DFT results

We ran DFT-PBEsol on Ge substituting for As in InBPAs in P3m1 (1 in 9) and found that its average DOS within approximately ±0.4 eV of the Fermi level is 0.108 states/eV per atom.

We ran DFT-PBEsol on the Al-Pd compound Al₂Pd₃ in I4/mmm and found that its average DOS within approximately ±0.4 eV of the Fermi level is 0.339 states/eV per atom.